Calculated properties

amorphous InGaZnO4, In atom (bonded to 5 O; 2.07 Å from the defect) at an O vacancy (charge +2; the missing O was bonded to 1 In and 2 Ga; nearest metals In at 2.1 Å, Ga at 2.6 Å, Ga at 2.7 Å, Ga at 2.8 Å and Zn at 3.0 Å)
functional: HSE06 on r²SCAN geometries
remark: such values missed their lab check, which had only other elements; a learned potential made the glass; includes a lasting rearrangement of the glass
quadrupole coupling constant C_Q of ¹¹⁵In: -186 MHz